Computed values

## MgZnTe₂ (I4̄2d, no. 122)
r²SCAN+rVV10 shifted to the HSE06 gap results
refractive index extrapolated to infinite wavelength: 2.49
ε_inf: 6.21
refractive index n (λ = 589 nm): 2.69
long-wavelength birefringence: 0.004
refractive-index anisotropy at 589 nm: 0.007
Abbe number: 9.4

## Cs₂RbGaBi₂ (Ibam, no. 72)
r²SCAN shifted to the HSE06 gap with spin–orbit coupling results
refractive index extrapolated to infinite wavelength: 3.41
ε_inf: 11.6
refractive index n (λ = 589 nm): 2.90
long-wavelength birefringence: 0.420
refractive-index anisotropy at 589 nm: 0.394
direct absorption edge (α = 1 μm⁻¹): 0.38 eV

## Rb3Y3TiSe8 (R-3m)
r²SCAN+rVV10 shifted to the HSE06 gap results
refractive index extrapolated to infinite wavelength: 2.41
ε_inf: 5.80
refractive index n (λ = 589 nm): 2.74
long-wavelength birefringence: 0.229
refractive-index anisotropy at 589 nm: 0.327
direct absorption edge (α = 1 μm⁻¹): 1.85 eV

## FrNaCdS₂ (I4̄m2, no. 119)
r²SCAN+rVV10 shifted to the HSE06 gap results
refractive index extrapolated to infinite wavelength: 2.12
ε_inf: 4.48
refractive index n (λ = 589 nm): 2.24
long-wavelength birefringence: 0.043
refractive-index anisotropy at 589 nm: 0.043
direct absorption edge (α = 1 μm⁻¹): 2.68 eV

## K2Ca2(SO4)3 (P213)
r²SCAN shifted to the HSE06 gap results
refractive index extrapolated to infinite wavelength: 1.54
ε_inf: 2.37
refractive index n (λ = 589 nm): 1.55
Abbe number: 80
direct absorption edge (α = 1 μm⁻¹): 8.31 eV
calculated absorption onset energy minus bandgap: 1.05 eV
observed: K2Ca2(SO4)3 (phase not stated): refractive index = 1.527 (at 589 nm, only one index listed)

## KCu₂VS₄ (Ama2, no. 40)
r²SCAN shifted to the HSE06 gap results
refractive index extrapolated to infinite wavelength: 2.47
ε_inf: 6.12
refractive index n (λ = 589 nm): 2.86
long-wavelength birefringence: 0.144
refractive-index anisotropy at 589 nm: 0.216
direct absorption edge (α = 1 μm⁻¹): 2.22 eV

## Zn₂GeSiN₄ (P2₁, no. 4)
r²SCAN shifted to the HSE06 gap results
refractive index extrapolated to infinite wavelength: 2.17
ε_inf: 4.69
refractive index n (λ = 589 nm): 2.21
long-wavelength birefringence: 0.016
refractive-index anisotropy at 589 nm: 0.018
Abbe number: 34

## Li₂InGaTe₄ (I4̄, no. 82)
r²SCAN+rVV10 shifted to the HSE06 gap results
refractive index extrapolated to infinite wavelength: 2.58
ε_inf: 6.67
refractive index n (λ = 589 nm): 2.88
long-wavelength birefringence: 0.018
refractive-index anisotropy at 589 nm: 0.050
direct absorption edge (α = 1 μm⁻¹): 2.57 eV